First-principles data

| crystal | space group | case | theory | remark | smallest-magnitude ¹¹⁹Sn A-tensor principal component [MHz] | principal ¹¹⁹Sn hyperfine coupling constant of intermediate magnitude [MHz] | largest-magnitude ¹¹⁹Sn A-tensor principal component [MHz] |
|---|---|---|---|---|---|---|---|
| rutile SnO2 | P42/mnm | Zn on Sn's site, charge +1, spin 3/2, about Cs symmetry, nucleus: Sn with 6 O at 2.02 to 2.18 Å, 3.7 Å from the atom with the most spin, mean of 2 alike | HSE | a lower, rearranged state exists; the isotropic part lacks core polarization | 44.3 | 46.1 | 51.2 |